SiO2(101) (α-cristobalite, 4.9 single silanols/nm²), band of the antisymmetric N-C stretch of CH3 bonded to N (the higher in wavenumber of 2 such; 2 modes per cell) at the reacting site after the step O-H* + HfCp(NMe2)3 → O-Hf(NMe2)3* + CpH, cell area 1.6 nm²; GGA-PBEsol (remark: such values missed their lab check in r2SCAN+rVV10; the product may have lower forms); intensity-weighted harmonic frequency ΣI_iω_i/ΣI_i 1174 1/cm